{"formula": "bare Cu(111) surface", "case": "O atom (bonded to H and P; one of 2 alike) of intact adsorbed BuPO3H2, coverage 0.67 per nm²", "xc": "PBEsol ΔSCF on r²SCAN+rVV10 geometries", "remark": "not checked against measurements", "core-level O 1s binding-energy shift (relative to O bonded to H and P in gaseous BuPO3H2, after adding the adsorbate-free surface's work function) [eV]": -1.61}
{"formula": "Mo3Si", "sg": "Pm-3n", "case": "free-standing 0.43 nm diameter [110] nanowire, 7 atoms per repeat, as Mo5Si2", "xc": "RPBE on rescaled r²SCAN geometries", "remark": "functionals differ widely on its moments", "largest atomic magnetic moment [μB]": 0.29, "lowest atomic magnetic moment (negative if opposed to the largest) [μB]": -0.26, "net sum of the atomic magnetic moments (per 7-atom cell) [μB]": 0.00}
{"formula": "non-crystalline In-Zn oxide of metal composition In:Zn = 1:5", "case": "Zn atom (bonded to 4 O; 2.86 Å from the defect) at interstitial H (charge +1; as a hydroxyl; nearest metals Zn at 2.2 Å, Zn at 2.3 Å, Zn at 2.5 Å, Zn at 2.8 Å and Zn at 2.9 Å)", "xc": "r2SCAN", "remark": "such values missed their lab check; a learned potential made the glass", "quadrupole coupling C_Q of ⁶⁷Zn [MHz]": 17.4, "field-gradient asymmetry η": 0.76}
{"formula": "diamond (carbon)", "case": "substitutional Be dopant adjacent to a H interstitial defect, in its lowest form at each charge", "xc": "r2SCAN", "relaxation volume (charge -1, Fermi level at the valence band top) [Å³]": 5.9, "relaxation volume (charge -1, Fermi level at the conduction band bottom) [Å³]": 5.1, "slope of the formation energy with tensile biaxial strain in the (001) plane (charge -1, Fermi level at the valence band top, minimum over orientations) [meV/%]": -319, "slope of the formation energy with tensile biaxial strain in the (001) plane (charge -1, Fermi level at the valence band top, maximum over orientations) [meV/%]": -257, "slope of the formation energy with tensile strain under uniaxial stress along [110] (charge -1, Fermi level at the valence band top, minimum over orientations) [meV/%]": -172, "slope of the formation energy with tensile strain under uniaxial stress along [110] (charge -1, Fermi level at the valence band top, maximum over orientations) [meV/%]": -95}
{"formula": "clean AlN(10-10)", "case": "Cl atom (bonded to Cl, and to Al of the surface) of intact adsorbed Cl2, coverage 1.08 per nm²", "xc": "PBEsol ΔSCF on r²SCAN+rVV10 geometries", "remark": "its lab check passed, but had no case like this; at best metastable, as a reacted form is lower; less sure, as electrons probably drifted into a level that the hole pulls down", "core-level Cl 2p3/2 binding energy (from the vacuum level of the adsorbate-free surface, calibrated to one measured line) [eV]": 204.93}
{"formula": "non-crystalline In-Ga oxide of metal composition In:Ga = 2:1", "case": "Ga atom (bonded to 4 O; 2.73 Å from the defect) at an O vacancy (charge +2; the missing O was bonded to 2 In and 1 Ga; nearest metals Ga at 2.0 Å, In at 2.3 Å, In at 2.5 Å, Ga at 2.7 Å and In at 3.0 Å)", "xc": "r2SCAN", "remark": "not checked against measurements; a learned potential made the glass; without the cell's charged background, about 0.2 eV higher per unit of positive charge; with the core hole its sign may differ", "initial-state Ga 1s binding-energy shift (relative to its element's mean in the defect-free film) [eV]": 0.07, "initial-state Ga 1s binding-energy shift (relative to the same atom without the defect) [eV]": 0.02}
{"formula": "bare monoclinic-phase ZrO2 (-111) substrate", "case": "P atom (in Cl2P; bonded to 2 Cl, and to O of the surface) of reacted PCl3 (split into Cl2P (on O and Zr) and Cl (on Zr)), coverage 0.75 per nm²", "xc": "r²SCAN on r²SCAN+rVV10 geometries", "remark": "other products may be lower", "Bader charge of P (ground state) [e]": 1.77, "Bader charge of P (with the core hole, counting its charge) [e]": 1.52, "adsorbate's gain of Bader electrons with the core hole (which overstates the charge transfer)": 0.51}
{"formula": "SiH3SiH2 adsorbed on Si-terminated tetragonal MoSi2(112) precovered with 1.8 C6H6 per nm²", "case": "1.65 nm² cell", "xc": "optB88-vdW//rev-vdW-DF2", "remark": "the same calculation in rev-vdW-DF2 missed its lab check on clean surfaces; the clean surface's cell may differ in width", "change in adsorption energy from the clean surface (positive if weaker) [eV]": 0.10}
{"formula": "α-cristobalite SiO2(101) with 4.9 single silanols per nm²", "case": "reaction O-Ni(C5H5)* + H2O + H2O → O-Ni(OH)* + CpH + H2O (co-reactant's ligand exchange; following O-H* + NiCp2 → O-Ni(C5H5)* + CpH; the grafted Ni is bonded to one O of the surface), 1.63 nm² cell", "xc": "transition-state theory on r²SCAN+rVV10", "remark": "this method missed its lab check on barriers; a higher saddle may lie on the way; a spin crossing wasn't calculated; the path was followed in a higher electronic state; the products lie above the transition state", "log10 of the rate constant of crossing the barrier in s⁻¹ (from the adsorbed state, 100 °C)": -10.7, "log10 of the rate constant of crossing the barrier in s⁻¹ (from the adsorbed state, 200 °C)": -6.0, "log10 of the rate constant of crossing the barrier in s⁻¹ (from the adsorbed state, 300 °C)": -2.9, "log10 of the rate constant of crossing the barrier in s⁻¹ (from the adsorbed state, 400 °C)": -0.7}
{"formula": "the aqueous cleavage of the Si-C bond of SiF3-CH2Cl (a cluster model of a low-k film, as made or after a plasma) by HF", "case": "3 further explicit waters, etchant at 1 mol/L, associative path", "xc": "DLPNO-CCSD(T)/CBS//B3LYP-D4 plus ωB97M-V/SMD solvation", "remark": "this method missed its lab check", "Gibbs energy barrier at 25 °C (largest rise from the reactants or any minimum reached first) [kJ/mol]": 139.9, "log10 of the Eyring rate per bond in s⁻¹ (25 °C, 1 mol/L of etchant)": -11.7}
{"formula": "gaseous NbPhCl4", "case": "name: tetrachloro(phenyl)niobium", "xc": "ωB97X-D3(BJ)", "largest Cl-Nb-Cl angle [degrees]": 169}
{"formula": "supported niobium cluster of 5 atoms on uncovered CoSi2(111) (Si-Co-Si trilayer-terminated)", "case": "lowest flat-lying form", "xc": "r²SCAN+rVV10", "remark": "the flat form isn't level", "shortest Nb-Nb distance within the cluster [Å]": 2.36, "shortest distance to a surface Si atom [Å]": 2.41, "net Bader charge on the cluster [e]": 3.10, "net Hirshfeld spin moment on the cluster [μB]": 0.0, "adhesion energy against the free cluster frozen in this shape (positive if bound) [eV]": 21.92}
{"formula": "Pd2Al3", "sg": "P-3m1", "case": "free-standing 1.03 nm diameter [10-10] nanowire, 38 atoms per repeat, as Al22Pd16", "xc": "PBEsol on rescaled r²SCAN geometries", "remark": "this method missed its lab check on elements' work functions", "work function [eV]": 4.39}
{"formula": "excess Ni atom in non-crystalline ZrSiO4", "case": "charge 0, mean over cells' lowest sites", "xc": "r2SCAN", "remark": "this method missed its lab check; a learned potential made the glass", "distance from Ni to its nearest atom [Å]": 1.82}
{"formula": "reaction Hf(cyclo[CCHCHCHCH])Cp(NH)* → Hf(cyclo[CCHCHCHCH])(NH)* + (Cp)* on Hf/N-terminated HfN(100)", "xc": "r²SCAN+rVV10//rev-vdW-DF2", "remark": "this method puts whole depositions too far uphill", "reaction energy (each species adsorbed separately) [eV]": 0.52}
{"formula": "Al7GaN8", "sg": "Cm", "case": "Pt substituting for Ga, an ordered alloy", "xc": "G0W0 from r²SCAN + r²SCAN relaxation energies", "remark": "spin-orbit coupling matters here, and is left out; less sure for a partly filled d or f shell; a charge may not be stable; an unsure finite-size correction; the host's gap may be too narrow; not converged with the cell's size; not checked against measurements", "transition level above valence band (+3/+2) [eV]": 0.07}
{"formula": "Ru(C2H5)F4* → RuF4* + C2H5* on Al/Ru-terminated RuAl(110)", "xc": "r²SCAN+rVV10//rev-vdW-DF2", "remark": "this method puts whole depositions too far uphill; the energy of spin polarization is rev-vdW-DF2's; the slab's lower magnetic state isn't used", "reaction energy (each species adsorbed separately) [eV]": -0.45}
{"formula": "wurtzite indium nitride", "case": "Fe interstitial defect, charge +2, 4 unpaired electrons, no free-carrier scattering, 1e20 defects/cm³, 300 K, relaxation-time approximation", "xc": "HSE06 (partly with r²SCAN force constants) + T-matrix and Boltzmann transport", "remark": "the same calculation in r2SCAN missed its lab check on dopants that give free carriers; the defect's scattering is probably a little low; leaves out scattering by the defect's spin or reorientation", "phonon frequency (below which 50% of the heat is carried) [THz]": 1.4, "phonon mean free path (below which 50% of the heat is carried) [nm]": 670}
{"formula": "O-vacancy defect near the Hf0.5Zr0.5O2(100) (orthorhombic)/SiO2 (amorphous) interface", "case": "3.0 Å into the orthorhombic Hf0.5Zr0.5O2 from interface 1, total charge +2, reaction: H in the O vacancy + H on a nearby anion → the vacancy + H2", "xc": "HSE06 + transition-state theory with a kT/h prefactor", "remark": "one path at one site in one model; not checked against measurements", "log10 of the zero-point-corrected reverse rate per second (at 125 °C)": 9.5, "log10 of the zero-point-corrected reverse rate per second (at 400 °C)": 11.1}
{"formula": "the reaction SiH3N(CH3)2* → N(CH3)2* + SiH3* on Si-terminated tetragonal WSi2(112) precovered with 4.8 CH3 per nm²", "case": "1.24 nm² cell", "xc": "harmonic transition-state theory on RPBE//rev-vdW-DF2", "remark": "the layer rearranges into a higher form than its reference, and a lower one may exist; may be too fast, as any rise to the separated fragments isn't counted; the reactant is unbound in this method, so this means little", "log10 of the forward rate constant in s⁻¹ (200 °C)": -14.6, "log10 of the forward rate constant in s⁻¹ (300 °C)": -10.3, "log10 of the forward rate constant in s⁻¹ (400 °C)": -7.2}
{"formula": "Cl-passivated Ge(111), one Cl per top Ge, with 1.6 nm⁻² O added by adsorption", "case": "reaction H2O(g) → O(surface) + H2(g), 1.25 nm² cell", "xc": "rev-vdW-DF2//r²SCAN+rVV10", "remark": "r2SCAN+rVV10 missed its lab check on metals; a rebuilt layer, which a real surface needn't reach", "mean reaction energy (from zero up to this coverage) [eV]": 0.66}
{"formula": "surface Al(C2H5)3 splitting into Al(C2H5)2 and C2H5, all adsorbed, on Al/Sc-terminated Al3Sc(111) precovered with 3.4 N(CH3)2 per nm²", "case": "1.16 nm² cell", "xc": "r²SCAN+rVV10//rev-vdW-DF2", "remark": "the same calculation in rev-vdW-DF2 missed its lab check on clean surfaces' barriers; the layer rearranges into a higher form than its reference, and a lower one may exist; any barrier to entering the layer is left out", "energy of the transition state relative to the gas-phase reactant [eV]": 0.07}
{"formula": "excess Ge atom in non-crystalline Ni50Ta50", "case": "relaxed from the largest voids, mean over sites", "xc": "RPBE on r²SCAN geometries", "remark": "not checked against measurements; a learned potential made the glass", "solution energy (against bulk Ge) [eV]": 0.00, "solution energy at the easiest hop's saddle (against bulk Ge) [eV]": 1.10}
{"formula": "amorphous Al2O3 bearing 7.2 OH groups per square nanometer", "case": "C atom (bonded to H, 2 C and Co; one of 5 alike) of intact adsorbed CoCp(CO)2, coverage 0.90 per nm²", "xc": "PBEsol ΔSCF on r²SCAN+rVV10 geometries", "remark": "not checked against measurements; one small patch, and a learned potential made the glass; the surface is metastable, as it has a lower form", "core-level C 1s binding-energy shift (relative to C bonded to H, 2 C and Co in gaseous CoCp(CO)2) [eV]": -0.17}